DFT results

We ran HSE06 on Cs2Li2SeS in C2/m, monoclinic and found that its computed E_gap is 3.37 eV.